Calculations on aqueous [Ca(NH2OH)(OH)(H2O)6]⁺ (dodecahedral, singlet, ligand bound by 1 amine N, protonated at O on N; ligand, in any protonation state: hydroxylamine) with B3LYP-D4/C-PCM with 12 explicit outer waters yield a Ca–N(ligand amine) distance (mean) of 2.671 Å, a Ca–O(H) bond length (avg.) of 2.369 Å, a mean Ca–O(water) bond distance of 2.535 Å, a H-bond count with outer waters (solute as donor) of 10 and a no. of H-bonds accepted from outer H₂O of 5.